Computed values

compound  system  theory  remark  transition level above valence band of Si (+2/+1) [eV]  transition level above valence band of Si (+2/0) [eV]
near-interface V_O at Si(001)/SiO2, interface model 3  2.7 Å from interface 1 in a-SiO2, coordinated by 2 Si  TASK  one site in one model; one charge is only metastable; not converged with the cell's size; the same calculation in HSE06 missed its lab check  -0.16  -1.96